Within LDA (VWN), a two-dimensional crystal of CdCaBr₄ [C2/m] (2-layer slab) is found to have a theoretical Eg of 3.00 eV.
AlB3N4 [Pm] was studied in GFN1-xTB (tight binding), where its theoretical Eg equals 0.86 eV.